Hf5Ru4Ni (P4/mmm)
functional: WC
density of states within about 0.2 eV of the Fermi level: 0.608 states/eV per atom

auricupride (Cu<sub>3</sub>Au)
functional: WC
density of states within about 0.4 eV of the Fermi level: 0.283 states/eV per atom